{"formula": "Co2Si", "sg": "P63/mmc", "case": "at 10 GPa", "xc": "PBE", "lattice constant a [Å]": 3.841, "lattice constant c [Å]": 4.814, "density [g/cm³]": 7.882, "mean distance to the nearest neighbour [Å]": 2.281, "mean distance from the Co site to its first shell of neighbours [Å]": 2.468, "experiment": "Co2Si (orthorhombic, Pnma) at ambient pressure: density = 7.43 g/cm³"}
{"formula": "Mo1 S2 Se2 Ta1", "sg": "P-6m2", "case": "(0001)-plane biaxial strain: -1%", "xc": "PBE+D3(BJ)", "lattice constant a [Å]": 3.252, "lattice constant c [Å]": 12.40, "density [g/cm³]": 7.296, "mean distance to the nearest neighbour [Å]": 2.493, "shortest distance from Se to its first shell of neighbours [Å]": 2.564, "longest distance from Se to its first shell of neighbours [Å]": 2.564}
{"formula": "Al2 C2 Cr3 Ti1", "sg": "P3m1", "xc": "PBEsol", "lattice constant a [Å]": 2.865, "lattice constant c [Å]": 12.82, "density [g/cm³]": 5.135, "mean distance to the nearest neighbour [Å]": 2.136, "shortest distance from Al to its first shell of neighbours [Å]": 2.635, "longest distance from Al to its first shell of neighbours [Å]": 2.865}
{"formula": "Ni1 Pd1 Rh4 S8", "sg": "F-43m", "case": "under 3 GPa pressure", "xc": "PBE", "lattice constant a [Å]": 9.769, "density [g/cm³]": 5.936, "mean distance to the nearest neighbour [Å]": 2.281, "shortest distance from Rh to its first shell of neighbours [Å]": 2.354, "longest distance from Rh to its first shell of neighbours [Å]": 2.379, "change in volume [%]": -2.328}
{"formula": "Cr1 N2 Ti1", "sg": "P3m1", "case": "uniaxial strain ε = +0.75% along [0001]", "xc": "PBE", "lattice constant a [Å]": 3.214, "lattice constant c [Å]": 5.149, "density [g/cm³]": 4.611, "mean distance to the nearest neighbour [Å]": 1.950, "shortest distance from Ti to its first shell of neighbours [Å]": 1.977, "longest distance from Ti to its first shell of neighbours [Å]": 1.981}
{"formula": "Cu4 La1 Pd1", "sg": "R3m", "case": "under 9 GPa pressure", "xc": "PBEsol", "lattice constant a [Å]": 4.879, "lattice constant c [Å]": 12.69, "density [g/cm³]": 9.511, "mean distance to the nearest neighbour [Å]": 2.570, "shortest distance from La to its first shell of neighbours [Å]": 2.862, "longest distance from La to its first shell of neighbours [Å]": 3.086}
{"formula": "Hf5 N6 Zr1", "sg": "P-6m2", "case": "under 4 GPa pressure", "xc": "r2SCAN", "lattice constant a [Å]": 3.127, "lattice constant c [Å]": 16.21, "density [g/cm³]": 12.91, "mean distance to the nearest neighbour [Å]": 2.250, "shortest distance from Hf to its first shell of neighbours [Å]": 2.242, "longest distance from Hf to its first shell of neighbours [Å]": 2.255}
{"formula": "In1 Na1 O1", "sg": "P4/mmm", "xc": "PBE", "lattice constant a [Å]": 3.423, "lattice constant c [Å]": 4.498, "density [g/cm³]": 4.846, "mean distance to the nearest neighbour [Å]": 2.306}